{"compound": "a-InGaZnO4 cooled at a rate of 270 × 10¹² K/s", "system": "In atom (bonded to 4 O; to 6 O without the defect; 3.01 Å from the defect) at interstitial H (charge +1; as a hydroxyl; nearest metals Ga at 2.4 Å, Ga at 2.6 Å, In at 2.7 Å, In at 2.8 Å and Ga at 2.9 Å)", "method": "r²SCAN", "remark": "such values missed their lab check, which had only other elements; a learned potential made the glass", "¹¹⁵In quadrupolar coupling constant C_Q [MHz]": 266, "asymmetry parameter of the nuclear quadrupole interaction": 0.38}